Computed values

Formula & Space group & Case & Theory & Remark & Surface energy σ [J/m²] \\
\hline
(10-10)-oriented ScAgGe surface & P-62m & 3.9-Å-thick slab & PBE & doubtful: it includes the strain energy of another functional's geometry & 1.4 \\
(110)-oriented AlSb surface & - & 13.2-Å-thick slab & PET-OMAD-S (machine-learned potential) & - & 0.6 \\
(100)-oriented α-Nb2C surface & Pnma & 5.4-Å-thick slab & PBEsol & - & 3.4 \\
(11-20)-oriented Ga2Al3As5 surface & R3m & 4.1-Å-thick slab & PET-MAD-S 1.6 (machine-learned potential) & - & 0.6 \\